compound  symmetry  system  functional  calculated bandgap [eV]  experiment
Ba2TiMnO6  Fm-3m  on the lattice of Ba2ZrMnO6  HISS  2.4  -
AlBN₂  P-4m2, #115  under 5 GPa pressure  r²SCAN-L  3.4  -
CaCd₂Zn₂Te₅  Imm2, #44  -  r²SCAN+D3(BJ)-ATM+SOC  1.2  -
GaBNP  P3m1  at 8 GPa  MN12-SX  1.4  -
Zr₂Pt₂AlSb  I-42d, #122  -  HSE06 hybrid DFT  1.5  -
K₂LiScI₂Br₄  I4/m, #87  -  WC  2.8  -
ZnCu₂Cl₄  I-42m, #121  under 16 GPa pressure  DFT (PBEsol)  1.7  -
CaIn₂PbI₆  R3, #146  -  DFT (PBEsol)  2.2  -
TiAu5  Cmmm  -  HSE06 hybrid DFT  0.0  -
ZrTaFe2  P4/mmm  -  HSE06 hybrid DFT  0.0  -
Ga2AlP2As  Imm2  +1% biaxial strain in the (010) plane  HSE12  2.4  -
vacancy-ordered double perovskite Cs2GeCl6  Fm-3m  -  DFT-LDA  1.8  -
RbInS2  I-4m2  on the lattice of KInS2  DSH  3.6  -
Ca2PdAu  Fm-3m  -0.5% biaxial strain in the (110) plane  MS2  0.0  -
Sc₂InGaO₆  P-3m1, #164  -  GW (G0W0 from PBEsol)  3.6  -
CaMgTe2  R-3m  -3.6% biaxial strain in the (0001) plane, other dimensions held  HSE06 hybrid DFT  2.2  -
Ta2MoCN2  Ama2  -  PBEsol+DMFT  0.0  -
Ti3Pt3Sn2Si  P3m1  -  HSE06 hybrid DFT  1.3  -
La₂TiNbGe₂  P-4m2, #115  (001) in-plane biaxial strain of +2%, no out-of-plane cell relaxation  HISS  0.0  -
ZrTa3Ge4Te4  I4mm  -  HSE12s  0.0  -
Zr₂AuAg  P4/mmm, #123  at the lattice parameters of Zr₂AuZn  HSE06 hybrid DFT  0.0  -
CoNiCuSn₂  P3m1, #156  (11-20) in-plane biaxial strain of +2%, no out-of-plane cell relaxation  HISS  0.0  -
rhombohedral lanthanum gallate  -  under 15 GPa pressure  DFT (PBEsol)  4.5  LaGaO3 (orthorhombic perovskite, Pnma) at ambient pressure: band gap 4.4 eV
Ti2Al  P63/mmc  -  SCAN+rVV10  0.0  -
HfVAl  P4/nmm, #129  at the lattice parameters of HfVGa  HSE06 hybrid DFT  0.0  -
Nb2Ti2CN3  P2/m  -  HSE06 hybrid DFT  0.0  -
Li₄PoTe  P4/mmm, #123  -  WC  2.0  -
TaWC  Cm, #8  -  HSE06 hybrid DFT  0.0  -
InGeGaSe₃  Fmm2, #42  -  HISS  0.0  -
Na₂Cu₂ZrSe₄  C2/m, #12  -  HSE06 hybrid DFT  0.5  -
MgZnGeS4  I-4  -  optB88-vdW  2.1  -
Ga₂BAs₃  I-4m2, #119  (001) biaxial strain, ε = +1.5%  DFT (PBEsol)  0.5  -